DFT results

HSE06 gives an As dangling bond backed by one each of Al, Ga and In, with an Br atom added, near the interface of Al2O3 on As-terminated In0.5Ga0.5As(001) (0.8 Å deep in In0.5Ga0.5As, measured from interface 2, its As-terminated (001) bottom face adjoining Al2O3) (remark: one site in one model; the defect moves or rebonds away from this site; the site was built around H, so may be tight; a lower structure may be missing; the passivant doesn't stay bonded at the defect; not checked against measurements) a passivation reaction energy (negative if exothermic) exchanging atoms with Br2 molecules (Fermi level at mid-gap of In0.5Ga0.5As) of -1.12 eV and a passivation reaction energy (negative if exothermic) from HBr, releasing 1/2 H2 (Fermi level at mid-gap of In0.5Ga0.5As) of -0.57 eV.